## Rb3OI [#221]
HSE results
K_HSE06: 18 GPa
G_HSE06: 11 GPa
HSE06 Young's modulus: 28 GPa